Calculated properties

Task: estimate the r²SCAN result for the P impurity in the bcc-Mo Σ3(110) twist GB (Mo substitutional site, 1.2 Å off the boundary plane, 1 solute/0.84 nm²) (remark: this method missed its lab check).
Answer: dopant or impurity segregation energy, bulk Mo substitutional site as zero (negative if trapped) -0.43 eV